Computed values

[HSE06] ferroelectric orthorhombic hafnia, Ta_Hf, charge 0, spin 1/2, about C1 symmetry, nucleus: Hf with 7 O at 2.04 to 2.23 Å, 3.5 Å from the atom with the most spin (remark: hardly checked against measurements for such a metal; the electron may be partly the host's own; the isotropic part lacks core polarization): isotropic hyperfine coupling constant of ¹⁷⁷Hf = 7.95 MHz, ¹⁷⁷Hf dipolar HFC A_dip (A∥ = A_iso + 2A_dip) = 0.27 MHz